HSE06+D3 run on Al2 K3 Sb1 Te3 in C2, No. 5 finished: magnetic moment = 0.00 μ_B/atom
r2SCAN+rVV10 run on Mg1 Ni1 O3 in P-31c, No. 163 finished: ΔHf = -1.78 eV atom⁻¹
DFT (r2SCAN) run on Co1 Ge2 Th1(1 1 0) in Cmcm, No. 63, no spin finished: work function Φ = 3.38 eV
DFT (r2SCAN) run on F24 K4 Ru1 Sb3 in Pmmm, No. 47 finished: volume = 16.4 Å3/atom
DFT (r2SCAN) run on Ca2 Ni1 Si3(1 1 2) in Fddd, No. 70, no spin finished: surface energy per unit area = 1.10 J m⁻²
DFT (r2SCAN) run on Mg10Zn10W6ON24Te in P3, neutral Zn vacancy, Zn-rich finished: formation enthalpy = 2.57 eV
DFT-PBEsol run on N18 Si17 Sn1 Ti36 in P-6m2, No. 187 finished: volume = 12.1 Å3/atom
DD-r2SCANH run on O19 Sc1 V7 in P6_3mc, No. 186 finished: difference between the lowest direct and fundamental band gaps (E_dir − Eg) in DD-r2SCANH = 0.00 eV
r2SCAN+U run on Ni2 O8 Pb1 V2 in R-3, No. 148 finished: G = 42 GPa, Young modulus = 109 GPa
HSEsol run on Au1 Bi7 Cl48 K24 in P-1, No. 2 finished: calculated Eg^SOC = 2.04 eV, ρ = 2.85 g cm⁻³, decomposition energy ΔEd (compound minus competing phases) = 15 meV per atom
DFT (r2SCAN) run on Cs3 S4 Sb1 in Pnma, No. 62 finished: magnetic moment = 0.00 μ_B/atom
DFT (r2SCAN) run on Hg4 Ir4 O13 in F-43m, No. 216, neutral oxygen monovacancy, O-rich finished: formation enthalpy = -0.15 eV